Calculated properties

r2SCAN molecular dynamics run on Br-modified Ge(100) (12.5 Br atoms/nm² added to the clean p(2×2) buckled-dimer surface), recoil ejection of GeBr2 from the surface, single trajectory, recoil energy 3.29 eV, whole GeBr2 group kicked along the outward surface normal, 2 Ge–Ge bonds to the surface, group's Ge atom 1.57 Å below the topmost atom, 1.28 nm² cell, 0 K finished: GeBr2 restoring force (t = 33.32 fs) = 1.79 eV/Å, GeBr2 restoring force (t = 68.79 fs) = 1.83 eV/Å, GeBr2 restoring force (t = 116.79 fs) = 1.19 eV/Å, GeBr2 restoring force (t = 176.79 fs) = 0.34 eV/Å, GeBr2 restoring force (t = 248.79 fs) = 0.23 eV/Å, GeBr2 restoring force (t = 326.79 fs) = 0.15 eV/Å
rev-vdW-DF2 run on (CH3)3CNH2* → (CH3)3CNH* + H* on Mo(110) already carrying 10.7 × 10¹⁴ F adatoms/cm², lateral cell area: 1.12 nm² (remark: this method missed its lab check on clean surfaces' barriers; the layer rearranges into a higher form than its reference, and a lower one may exist; the layer has a lower arrangement that the search missed) finished: activation barrier relative to the adsorbed reactant = 1.07 eV
HSE06 ΔSCF on r2SCAN+rVV10 geometries run on clean AlN(10-10), Co atom (in C12H10Co2O6; bonded to 6 C) of reacted dicobalt hexacarbonyl tert-butylacetylene (rearranged), surface coverage 0.59 nm⁻² (remark: its lab check passed, but had no case like this; its calibration, in a metal, may not carry over; other products may be lower; less sure, as electrons probably drifted into a level that the hole pulls down; less sure for a transition metal in a compound) finished: Co 2p3/2 core-level binding energy (CLBE, from the surface's pre-adsorption vacuum level, aligned to one measured peak) = 786.16 eV
RPBE ΔSCF on r2SCAN+rVV10 geometries run on adsorbate-free Ir(111), C atom (in C11H10Co2O5; bonded to O and Co; one of 3 alike) of the adsorbed product of the step CCTBA → CO* + C11H10Co2O5* (CCTBA dissociates at its Co-C bond), surface coverage 0.98 nm⁻² (remark: its lab check passed, but had no case like this; the product may have lower forms; a charge-transfer final state, so the main line may lie higher) finished: BE(C 1s) relative to the Fermi edge with single-line experimental calibration = 286.04 eV
PBEsol on HSE06 geometries run on monoclinic gallium oxide, Fe_Ga-Ca_Ga pair, charge -1, spin 5/2, on the Ga site with 6 O at a mean 2.00 Å and the Ga site with 6 O at a mean 2.00 Å, about C1 symmetry, nucleus: Ga with 4 O at 1.80 to 1.86 Å, 3.33 Å from the atom with the most spin (remark: the isotropic part lacks core polarization) finished: gallium-69 contact hyperfine constant = 19.9 MHz, ⁶⁹Ga anisotropic hyperfine parameter b (A∥ = a + 2b) = 1.42 MHz
LAK on r2SCAN geometries run on amorphous In-Ga-O with In:Ga = 1:2, O atom (bonded to 1 In and 2 Ga; 2.82 Å from the defect) at an O vacancy holding two H (charge +2; as one H on metal and a hydroxyl; the missing O was bonded to 2 Ga; nearest metals Ga at 1.8 Å, Ga at 2.0 Å, Ga at 2.7 Å, In at 3.3 Å and In at 3.5 Å) (remark: such values missed their lab check; a learned potential made the glass) finished: C_Q(¹⁷O) = 4.35 MHz
r2SCAN run on cobalt disilicide (space group Fm-3m, no. 225), freestanding 1.13-nm-thick (110)-oriented thin film, 6-atomic-layer slab, ordered N adsorption on the top side at a coverage of 5 × 10¹⁴ atoms/cm² (remark: the adsorbed layer is unstable against desorbing as molecules) finished: DOS at EF per conductor atom = 0.412 states/(eV atom)
r2SCAN run on monoclinic zirconia, Zn_Zr, overall spin moment 1 μB when the defect charge is -1, 0 μB when it is -2 (remark: one charge is never the lowest (negative U)) finished: ΔQ (-1/-2) = 2.31 amu^½ Å, maximum atomic displacement between charge states -1 and -2 = 0.19 Å
PBEsol ΔSCF on HSE06 geometries run on a-Hf0.5Zr0.5O2 on a-SiO2, O atom (bonded to 1 Si at 1.64 Å and 2 Hf at 2.15 to 2.27 Å; 2.6 Å from the defect's centre; 0.2 Å into the amorphous SiO2 from the interface) at interstitial H (charge -1; 0.5 Å into the amorphous SiO2 from the interface) in a stack (remark: atoms' shifts narrowly missed their lab check; one small model of the interface; includes a wider rearrangement of the stack; includes this model's interface dipole) finished: oxygen 1s binding energy minus its average over the interior of the amorphous Hf0.5Zr0.5O2 lacking the defect = 0.85 eV, O 1s core-level shift in the initial-state approximation, relative to the average for atoms inside the amorphous Hf0.5Zr0.5O2 in the absence of the defect = 0.10 eV, final-state shift ΔEFS(O 1s) vs. the mean line inside a-Hf0.5Zr0.5O2 without the defect = 0.75 eV
ωB97M-V/SMD//B3LYP-D4 run on the aqueous cleavage of the Si-N bond of SiF3-NHSiF3 (a cluster model of silicon nitride) by HF2⁻, 3 further explicit waters, etchant at 1 mol/L, associative path (remark: this method missed its lab check) finished: G(reactant complex) − G(separated reactants) at 25 °C = 19.1 kJ/mol, Gibbs free energy of the first transition state (Si-O bond formation) relative to the separated reactants at 25 °C = 21.9 kJ/mol, ΔG for forming the first intermediate, an adduct, from the separate reactants at 25 °C = -19.8 kJ/mol, second-intermediate free energy referenced to the free reactants (adduct, 25 °C) = -26.9 kJ/mol, free-energy change from the separated reactants to the third transition state at 25 °C (formation of the Si-F bond and transfer of 2 H) = 8.8 kJ/mol, Gibbs free energy of the third intermediate (adduct) relative to the separated reactants at 25 °C = -29.7 kJ/mol
ωB97X-D3(BJ) run on homogeneous gas reaction in which SiHF3 and AlH3 swap ligands to yield SiH2F2 and AlH2F finished: entropy change from separated reactants to the transition state on the singlet potential energy surface at 298 K and 1 bar = -143.8 J/(mol K), ΔZPVE from the separated reactants to the singlet TS = 13.4 kJ/mol
r2SCAN on r2SCAN+rVV10 geometries run on a-HfO2 (6.7 F/nm²), surface Hf atom (bonded to 5 O and F, and to O of the adsorbate; 3.3 Å below the adsorbate-free surface's top heavy atom) beside intact adsorbed acetylacetone (enol), surface coverage 0.84 nm⁻² (remark: one small patch, and a learned potential made the glass; the surface is metastable, as it has a lower form) finished: ground-state Bader charge of Hf = 2.67 e, final-state partial charge on Hf from Bader analysis, including the charge of the core hole = 2.81 e